r²SCAN gives ordered In₀.₅Ga₀.₂₅Al₀.₂₅N (Amm2, No. 38) (ε_[100] = +0.5%, uniaxial) an optical transition energy (median) of 6.648 eV, a strain energy per atom of 0.191 meV/atom and a longitudinal stress in uniaxial tension (+) or compression (−) of 1.093 GPa.